First-principles data

HISS run on ZrIr2In (Pmmm) finished: density of states within about 0.2 eV of the Fermi level = 0.193 states/eV per atom, mean Fermi velocity = 9.536 10⁵ m/s
vdW-DF run on AlGaIn2SbAs2P (Cm, monoclinic) finished: energy of mixing from In2GaAlAs3P and In2GaAlSb3P in the Cm structure = 16.54 meV/atom
HSE run on ZnNiRhAl (Imm2, orthorhombic) finished: volume = 12.6 Å³/atom
GGA-PBEsol run on Sr3BrCl5 (Amm2, orthorhombic) finished: volume = 26.2 Å³/atom
r²SCAN run on Zn6ScY (P4/mmm, tetragonal) finished: density of states within about 0.2 eV of the Fermi level = 0.293 states/eV per atom
B1WC run on Li4CdN2 (R-3m) finished: calculated smallest direct gap = 2.439 eV
SOGGA11 run on IrCsTe2 (P63/mmc, hexagonal) finished: elastic constant C13 = 14.27 GPa, elastic constant C33 = 41.55 GPa, elastic constant C44 = 12.88 GPa, Poisson's ratio (Hill average) = 0.251, longitudinal speed of sound in a polycrystal = 2.902 km/s, transverse speed of sound in a polycrystal = 1.672 km/s
GAM run on hexagonal TiZnO3 finished: volume = 10.9 Å³/atom